DFT results

GaAs (F-43m) with Pb on 6.25% of the Ga sites (1.4×10²¹ cm⁻³), periodic array of neutral dopants, at the undoped r2SCAN lattice, no spin-orbit coupling
functional: TASK on r2SCAN geometries
remark: not checked against measurements; its carriers are neither clearly free nor bound
calculated band center of the majority-spin Pb s states within the gap relative to E_VBM: 1.25 eV
calculated bottom of the majority-spin Pb s level in the gap above the valence band edge: 0.88 eV
calculated majority-spin Pb s gap-level top, E − E_VBM: 1.38 eV
filling of the majority-spin Pb s level in the gap: 91 %
Pb character of the majority-spin Pb s level in the band gap: 27 %